[HSE06] CuCd2GaTe4 in I-4: computed E_g = 1.26 eV